Cu6SnGa (space group No. 25) by DFT (r2SCAN) → density of states within about 0.2 eV of the Fermi energy 0.269 states/eV per atom
rock-salt SnSb, +0.5% axial strain in the [001] direction by SCAN → density of states within about 0.2 eV of the Fermi energy 0.441 states/eV per atom, ⟨v_F⟩ 14.09 10⁵ m/s, strain energy E_s 0.302 meV atom⁻¹, uniaxial tensile stress (negative in compression) 0.684 GPa
Mg3Cu5 (space group C222), +2% uniaxial strain along [001], other dimensions held by DFT (PBEsol) → density of states within about 0.2 eV of the Fermi energy 0.317 states/eV per atom, strain energy E_s 2.419 meV atom⁻¹, uniaxial tensile stress (negative in compression) 3.097 GPa
WSeO6 (space group No. 123) by DFT (PBE) → density of states within about 0.2 eV of the Fermi energy 0.490 states/eV per atom
CoNiGeSi (space group No. 4) by revPBE → density of states within about 0.2 eV of the Fermi energy 0.475 states/eV per atom
SiGe (space group No. 45), +3.6% (001) biaxial strain by DFT (PBE) (remark: doubtful) → density of states within about 0.2 eV of the Fermi energy 0.133 states/eV per atom
TaNb3C4 (space group No. 187), (0001) in-plane biaxial strain of +2.4%, no out-of-plane cell relaxation by DFT (PBE) (remark: doubtful) → density of states within about 0.2 eV of the Fermi energy 0.487 states/eV per atom, strain energy E_s 24.96 meV atom⁻¹
Mo2Ti2Si3Ge (space group Pm), +1% biaxial strain in the (001) plane by DFT (PBEsol) → density of states within about 0.2 eV of the Fermi energy 0.530 states/eV per atom, strain energy E_s 1.589 meV atom⁻¹, direction-averaged in-plane stress σ_ip (positive for tension) 1.619 GPa